DFT results

Within LDA, Ti2RuCoSb2 (#160) is found to have a calculated band gap of 0.00 eV. CaEuMg4Cu4 (#2) was studied in HSE12s, where its calculated band gap equals 0.00 eV.